Within r2SCAN-D4/SMD//B3LYP-D4, the aqueous oxidation of the Si-P bond of SiH2(OH)-PH2 (a cluster model of phosphorus-doped silicon) by H2O2 with F⁻ (stepwise oxidation, alternative to the lowest path found, 3 added explicit waters, 1 M preassembled etchant) (remark: this method missed its lab check) is found to have a largest free energy barrier at 25 °C measured from the reactants or any preceding minimum of 39.7 kJ/mol.